DFT results

When a 6-atom Co cluster on the bare, p(2×2)-reconstructed Si(100) surface with buckled dimers (lowest-energy geometry found, no chemical reaction with the support) is calculated with HSE06+D3(BJ)//r²SCAN+rVV10 (remark: the same calculation in r2SCAN+rVV10 missed its lab check; an atom lies within the surface; a larger cell may hold a lower, longer shape; rests on an intact structure that is metastable against reacting with the surface; the program warned about an electronic state), the E_b/n relative to isolated adatoms (positive = attractive) is 1.05 eV, the per-atom atomization energy of the supported cluster, to free atoms and the bare surface is 3.12 eV and the binding energy relative to separate adsorbed clusters of 4 and 2 atoms (positive if bound) is 0.87 eV.